Computed values

Formula; Symmetry; Case; Functional; Remark; Surface energy per unit area [J/m^2]
Bi17W3O34; P1; (1-21) surface; r2SCAN meta-GGA; perhaps lowered by a distortion; 0.42